Simulation summary

ordered Mg₀.₄Zn₀.₆O (space group Cm), +1.5% strain along the [100] axis, no transverse cell relaxation / LDA (remark: doubtful) / direction-averaged hole mass mh (harmonic mean): 0.730 mₑ
alpha-SnCN2H5I3 (space group Amm2), +3% uniaxial strain along [010] / LDA / direction-averaged hole mass mh (harmonic mean): 0.053 mₑ / strain energy Es: 0.535 meV per atom / uniaxial stress (tension positive): 0.355 GPa
AgSn₂ (space group P6/mmm), at the lattice parameters of AgBi₂ / LAK / density of electronic states g(E) within roughly 0.2 eV on either side of the Fermi level: 0.452 states/eV per atom / mean Fermi velocity ⟨vF⟩: 8.879 10⁵ m/s
IrCuAl (space group Fmmm) / MACE-MPA-0 (machine-learned potential) / lowest zone-center optical phonon frequency (negative if imaginary): -140.1 1/cm